Simulation summary

| Compound | Case | Functional | Specific surface energy [J m-2] |
|---|---|---|---|
| InN(10-10) | t_film = 9.2 Å | MACE-MPA-0+D3(BJ) (machine-learned potential) | 1.56 |